DFT results

r²SCAN on HSE06 geometries run on monoclinic zirconia, (Mg_Zr–C_O) defect complex, charge -1, spin 1/2, on the O site with 3 Zr at a mean 2.09 Å, about C1 symmetry, nucleus: Zr with 6 O at 2.05 to 2.29 Å and 1 C at 2.61 Å, 2.61 Å from the atom with the most spin (remark: this charge is never the stable one; the sign means little, as η is near 1) finished: CQ(⁹¹Zr) = -52.7 MHz